Cl-covered monoclinic HfO2(-111), 9.2 Cl atoms/nm², reaction Hf(CF3COO)* + 3 Cl* → Hf vacancy + HfCl3(CF3COO)(g) at a top Hf atom (originally bonded to 4 O and 3 Cl), periodic surface cell, 1.31 nm² in area
functional: RPBE//r2SCAN+rVV10
remark: not checked against measurements; includes the strain of a crowded layer; may include a rearrangement of the surface
energy change on desorption of the etch product: -0.16 eV

five-coordinate site of α-AlF3(01-12), reaction Al* + F* + Hdmae(g) → Al(dmae)* + HF(g) (dmae = 2-dimethylaminoethoxide) at a top Al atom (originally bonded to 5 F), periodic surface cell, 1.92 nm² in area
functional: rev-vdW-DF2//r2SCAN+rVV10
remark: not checked against measurements
ΔE_rxn for the ligand-uptake step: -0.79 eV

added Ni atom in a-Ga2O3, charge: +2, configurational average over supercells
functional: r²SCAN
remark: a learned potential made the glass
atoms-in-molecules charge of Ni at the migration TS: 1.22 e
transition-state total magnetic moment for migration: 2 μ_B
nearest-neighbor distance of Ni at the transition state of migration: 1.92 angstrom
E_strain of the glass (transition state of migration): 3.27 eV

α-cristobalite SiO2 (101) with silanol number αOH = 4.9 nm⁻² (single silanols), O atom (in CoHO2; bonded to H and O) of the adsorbed product of the step O-Co(C5H5)* + H2O2 → O-Co(OOH)* + CpH (earlier: CoCp2 binds at O-H and loses Cp as CpH), surface concentration Γ = 0.61 nm⁻²
functional: r2SCAN ΔSCF on r2SCAN+rVV10 geometries
remark: not checked against measurements; the product may have lower forms
O 1s CLS vs. gaseous H2O2 (O site bonded to H and O): -2.51 eV
initial-state part of the O 1s BE shift, referenced to O bonded to H and O in gaseous H2O2: -0.18 eV
O 1s final-state shift referenced to the O bonded to O and H in H2O2(g): -2.33 eV

gas-phase ligand-exchange reaction MoOF4 + BCl3 → MoOClF3 + BCl2F
functional: ωB97X-D3(BJ)
TS entropy at 298 K and 1 bar relative to separated reactants (singlet pathway, step 1 of 2): -166.6 J/(mol K)
ZPE(TS) − ΣZPE(separated reactants) for step 1 of 2 on the singlet path: 1.3 kJ mol⁻¹

hydroxylated alpha-phase Al2O3 (0001) with 15.3 × 10¹⁴ bridging OH groups per cm², O atom (in C5CrO5; bonded to C; 5.4 Å above the adsorbate-free surface's top heavy atom) of the adsorbed product of the step Cr(CO)6 → Cr(CO)5* + CO, surface concentration Γ = 0.73 nm⁻²
functional: r2SCAN ΔSCF on r2SCAN+rVV10 geometries
remark: its lab check passed, but had no case like this; the product may have lower forms
BE(O 1s) relative to E_vac of the surface prior to adsorption (single-line experimental calibration): 537.36 eV
XPS chemical shift of O 1s from the substrate component: 3.12 eV
O 1s XPS shift due to initial-state effects, measured from the substrate's own peak: 3.04 eV
ΔBE_final(O 1s) vs. substrate peak: 0.08 eV

transition state of the gas-phase ligand exchange Sc(Me-amd)Cp2 + BH3 → ScHCp2 + BH2N(C(CH3)(NCH3))(CH3), singlet path, step 2 of 2; Me-amd: N,N'-dimethylacetamidinate
functional: ωB97X-D3(BJ)
r(Sc–N) of the scissile bond: 2.36 angstrom
Sc–N Mayer BO (bond cleaved in the reaction): 0.28
r(B–H) of the scissile bond: 2.87 angstrom
B–H Mayer BO (bond cleaved in the reaction): 0.05
Sc–H distance (bond formed in the reaction): 1.82 angstrom
Mayer bond order of the Sc–H bond formed in the reaction: 0.86

3-layer stack of α-In2Se3 (fourfold side down) in AbBcA BcCaB CaAbC stacking, site order: bottom to top, uppercase = anion
functional: optB86b-vdW
remark: not checked against measurements; rough, as the gap is nearly or fully closed; sensitive to the choice of valence shells
interlayer binding energy Eb per interface: 21.03 meV Å⁻²

bare Ru(0001) slab, F atom (bonded to Ta; F-Ta 1.87 Å) of intact adsorbed TaF5, surface concentration Γ = 0.99 nm⁻²
functional: PBEsol ΔSCF on r2SCAN+rVV10 geometries
remark: not checked against measurements
ΔEB(F 1s) + Φ(adsorbate-free surface), relative to the average over 5 F bonded to Ta in gaseous TaF5: -3.56 eV

zb-GaN:Sr,Ti with Sr on 4.17% and Ti on 4.17% of cation sites, fully relaxed Ga44Sr2Ti2N48 supercell, one special quasi-random structure
functional: r2SCAN+rVV10
mean Ga charge state from Bader partitioning, positive for electron loss: 1.64 e
mean Ti charge state from Bader partitioning, positive for electron loss: 2.03 e
mean Sr charge state from Bader partitioning, positive for electron loss: 1.41 e
mean N charge state from Bader partitioning, positive for electron loss: -1.65 e

Co(0001) step in which surface-bound Zn(Me-amd) splits into Zn* and Me-amd*, Me-amd: N,N'-dimethylacetamidinate
functional: RPBE//rev-vdW-DF2
remark: this method puts whole depositions too far uphill
ΔE of reaction with adsorbates at infinite separation: -0.11 eV

borosilicate glass with an atomic ratio B:Si = 4:15 (modeled as Si30B8O72), one CO2 molecule, at one cell's bottleneck, in a ring of 8 Si, 2 B and 10 O atoms, centred 1.78 Å from the nearest atom of the undisturbed glass, closest contact C to O 2.39 Å
functional: transition-state theory on r2SCAN+rVV10
remark: not checked against measurements; the glass is a bond-switching model; may hold only below about 10^4 Pa; uncertain by an order of magnitude or more; a real film may be far more permeable
log₁₀ gas permeability in mol·m/(m²·s·Pa), that cell, dilute limit, 25 °C: -32.0

4-atom Sn cluster on Si(100)-(2×1):H with one H on each dimer atom, most favorable adsorption geometry found, cluster unreacted with the surface
functional: rev-vdW-DF2
remark: the same calculation in r2SCAN+rVV10 missed its lab check; rests on an intact structure that is metastable against reacting with the surface; the program warned about an electronic state
per-atom atomization energy of the supported cluster, to free atoms and the bare surface: 2.44 eV

a single Zr adatom at an A step (with a square microfacet) of Re(0001)
functional: transition-state theory on RPBE with r2SCAN+rVV10's prefactor
remark: the same calculation in r2SCAN+rVV10 missed its lab check on barriers; only a scale, as the barrier is under 3 kT
single-path hop rate of a step-attached adatom along the step foot at 400 °C: 1.2e+11 s⁻¹

β-Si3N4(0001) carrying 6.0 F nm⁻² and 6.0 NH nm⁻², surface F atom (bonded to Si, and to Ta of the adsorbate; level with the adsorbate-free surface's top heavy atom) beside intact adsorbed TaCl5, surface concentration Γ = 0.67 nm⁻²
functional: r2SCAN+rVV10
length of the F–Si bond: 1.64 angstrom
distance from surface F to the bonded Ta atom of the adsorbate: 2.39 angstrom

amorphous In-Ga-Zn oxide (In:Ga:Zn = 2:3:1), O atom (bonded to 2 Ga and 1 Zn; 3.26 Å from the defect) at an O vacancy holding two H (charge +2; as one H on metal and a hydroxyl; the missing O was bonded to 2 In and 1 Ga; nearest metals Ga at 1.8 Å, In at 2.1 Å, In at 2.5 Å, Ga at 2.9 Å and Zn at 3.1 Å)
functional: r²SCAN
remark: not checked against measurements; a learned potential made the glass; without the cell's charged background, about 0.2 eV higher per unit of positive charge; with the core hole its sign may differ
initial-state O 1s core-level binding energy shift relative to the O average in the defect-free film: 0.19 eV
initial-state O 1s core-level shift (CLS) from the same atom's binding energy in the pristine structure: 0.15 eV